Calculated properties

Al3P2Sb in I-4m2, +2% uniaxial deformation along [001], cell otherwise fixed | GW (G0W0@r2SCAN) | calculated electronic band gap: 1.69 eV
palladium selenide Pd4Se in P-421c | OFR2 | near-Fermi-level density of states (DOS, window half-width ≈ 0.2 eV): 0.476 states/eV per atom